Computed values

* Mn$_6$Ge$_2$P (P-62m): r2SCAN V/N 13 Å³/atom
* IrCuAl (I4mm): r2SCAN V/N 13 Å³/atom
* TaCo5 (Cmmm): r2SCAN+rVV10 V/N 12 Å³/atom
* Cs2GeCl5I (I4mm): HSE06 V/N 35 Å³/atom
* ZrTaSi (I4/mmm): PET-OMat-S (machine-learned potential) V/N 18 Å³/atom
* ZrWMoS$_6$ (Cm): HSE06+D3 V/N 19 Å³/atom
* ordered Si$_{0.5}$Ge$_{0.25}$Sn$_{0.25}$ (Ama2): SevenNet-0 (machine-learned potential) V/N 24 Å³/atom
* Pd5Sn (R32): r2SCAN V/N 16 Å³/atom
* CsTaCl$_6$ (cesium hexachlorotantalate) (C2/m): HSE06 V/N 36 Å³/atom
* Fe$_4$PtNi (Pmmm): r2SCAN (remark: doubtful: it relaxed to a cell whose proportions differ from the given one's by over 8%) V/N 12 Å³/atom
* TiRb2KCl6 (R-3): HSE06 V/N 31 Å³/atom
* Zr$_4$Ag$_4$Si$_3$Ge$_5$ (I4mm): PBEsol V/N 17 Å³/atom